DFT results

| Crystal | Space group | Case | Functional | Remark | Smallest-magnitude principal value of the ¹¹B hyperfine tensor [MHz] | Principal ¹¹B hyperfine coupling constant with the second-largest absolute value [MHz] | Largest-magnitude principal value of the ¹¹B hyperfine tensor [MHz] | Core spin-polarisation contribution to the ¹¹B Fermi contact term [MHz] |
|---|---|---|---|---|---|---|---|---|
| BN | F-43m | Ti on B's site, charge -1, spin 1, about Td symmetry, nucleus: B with 4 N at 1.53 to 1.57 Å, 5.13 Å from the atom with the most spin, mean of 12 alike | DFT-HSE06 | in a test radical the isotropic part was over 25% off the all-electron value | 0.03 | 0.16 | 0.56 | -0.02 |